Computed values

SevenNet-0 (machine-learned potential) run on LiLuPdGe (F-43m) finished: bulk modulus = 88 GPa
PET-MAD-S 1.6 (machine-learned potential) run on HfNbSi2C4 (Pm, no. 6), 2 + 2 superlattice finished: volume = 12.3 Å³/atom
MACE-MPA-0 (machine-learned potential) run on Ru3Co2Ni (P3m1) finished: elastic constant C44 = 96.36 GPa, Poisson's ratio (Hill average) = 0.278, longitudinal speed of sound in a polycrystal = 6.159 km/s, transverse speed of sound in a polycrystal = 3.415 km/s, elastic Debye temperature = 486.0 K
SCAN run on Sr2CaNBi (P4/mmm, no. 123) finished: calculated band gap = 0.23 eV
LDA run on joséite-B (Bi4Te2S) finished: volume = 31.1 Å³/atom
r²SCAN run on ScBi (P63/mmc, no. 194) finished: density of states within about 0.4 eV of the Fermi level = 0.224 states/eV per atom
PET-OMat-S (machine-learned potential) run on Ca2Cu2AsSb (Pmma, no. 51) finished: shear modulus (Hill average) = 37.14 GPa, Young's modulus (Hill average) = 91.65 GPa, Poisson's ratio (Hill average) = 0.234, longitudinal speed of sound in a polycrystal = 4.580 km/s, transverse speed of sound in a polycrystal = 2.699 km/s, elastic Debye temperature = 318.1 K
rev-vdW-DF2 run on ZrS2 (R-3m, no. 166) finished: calculated band gap = 0.71 eV; vs experiment: ZrS2 (P-3m1): band gap = 1.7 eV
PET-OMAD-S (machine-learned potential) run on Hf2CuPd (P4mm, no. 99), 1 + 1 superlattice finished: elastic Debye temperature = 272.9 K
PBEsol run on Rh2AlIn (R-3m), 4 + 4 superlattice finished: calculated band gap = 0.00 eV
r²SCAN run on ordered Ta0.5Nb0.5Pd (Pmma, no. 51), 1 + 1 superlattice finished: mean distance from Nb to its 14 nearest neighbours = 2.980 Å
r²SCAN run on Nb2V2Pt (P2/c, no. 13), 2 + 2 superlattice finished: density = 10.34 g/cm³, mean distance to the nearest neighbour = 2.587 Å, lattice constant a = 5.222 Å, lattice constant b = 8.789 Å, lattice constant c = 7.777 Å, β of the conventional cell = 119.7 °